wurtzite GaN (P63mc), Mg on Ga's site next to Mn on Ga's site, charge 0, spin 3/2, about Cs symmetry, nucleus: Mn with 4 N at 1.81 to 1.94 Å, part of the defect and with the most spin; DD-PBE0 on HSE06 geometries (remark: transition-metal guests' couplings missed their lab check; the orbital term is left out, and may be large); isotropic part of the manganese-55 hyperfine interaction -89.8 MHz; ⁵⁵Mn dipolar HFC constant (A∥ − A_iso)/2 -39.5 MHz